First-principles data

MgTi₂WN₄ (P6₃/mmc) by r2SCAN meta-GGA => largest local moment 0.46 μ_B, saturation magnetization 0.00 T, magnitude of the spin polarisation P at the Fermi energy 0.00 %, energy change from FM to the most stable non-FM ordering -11 meV per magnetic atom